Calculated properties

orthorhombic BeHg2Te3 (space group Cmc2_1) was studied in Boltzmann equation in the hybrid HSE06, where its share of the lattice thermal conductivity that is tunnelling between modes at 300 K by the Boltzmann equation in HSE06 equals 5.80 %, its mean width of the phonons, as a share of their frequency, at 300 K by the Boltzmann equation in HSE06 equals 3.35 % and its mean lattice thermal conductivity at 300 K by the Boltzmann equation in HSE06 equals 1.26 W/(m K).
Within HSE06 hybrid DFT, orthorhombic MoO6RbSb (space group Ima2) is found to have a theoretical least direct gap of 3.95 eV.